First-principles data

At the HSE06+D3 level, MgTe (R-3m) shows a lowest optical-branch frequency at the BZ center (negative for an imaginary mode) of 61.83 cm^-1.